According to RPBE on r2SCAN geometries, the recoil ejection of Cl from the surface of Cl-modified Si(100) (3.4 Cl atoms/nm² added to the clean p(2×2) buckled-dimer surface) (chlorine at the very top of the slab, attached through 1 Cl–Si bond, recoiling perpendicularly outward, 0 K, 1.18 nm² cell) (remark: the same calculation in r2SCAN missed its lab check on differences between elements' cohesive energies) has a frozen-atom removal energy (to take neutral Cl far away with every atom frozen) of 3.82 eV.